Compound & Symmetry & System & Theory & Remark & Result \\
\hline
m-hafnium dioxide & - & Hf-site Si adjacent to Li in an interstitial position, in the q = -1 charge state & r²SCAN & such values missed their lab check & initial-state ΔE_B(O 1s), defective minus perfect crystal, for a single atom 2.2 Å from the defect centre (lower signed value of 2 site types there) -0.76 eV; initial-state ΔE_B(O 1s) w.r.t. perfect crystal (avg. of 2 atoms at r = 2.2 Å from defect center, higher-valued of 2 site types at this r) -0.70 eV; initial-state O 1s BE shift vs. pristine bulk (one atom, 2.3 Å from defect center) 0.01 eV; initial-state ΔE_B(O 1s), defective minus perfect crystal, for a single atom 2.4 Å from the defect centre (lower signed value of 2 site types there) -0.69 eV; O 1s BE shift vs. defect-free bulk in the initial-state approximation (single atom 2.4 Å from the defect centre, higher-valued of 2 environments at this distance) 0.13 eV; initial-state O 1s BE shift vs. pristine bulk (one atom, 2.6 Å from defect center) 0.18 eV \\
monoclinic zirconium oxide & P2₁/c & Zr-site Hf adjacent to Zr-site La, in the q = -1 charge state & r²SCAN & such values missed their lab check & initial-state O 1s BE shift vs. pristine bulk (one atom, 3.1 Å from defect center) -0.39 eV; initial-state O 1s BE shift vs. pristine bulk (one atom, 3.5 Å from defect center) -0.51 eV; initial-state O 1s BE shift vs. pristine bulk (one atom, 3.9 Å from defect center) -0.18 eV; initial-state O 1s BE shift vs. pristine bulk (one atom, 4.0 Å from defect center) -0.13 eV; O 1s ΔBE (initial state, defective minus perfect crystal, 2-atom average at 4.1 Å from the defect center) -0.41 eV; initial-state O 1s BE shift vs. pristine bulk (one atom, 4.8 Å from defect center) -0.38 eV \\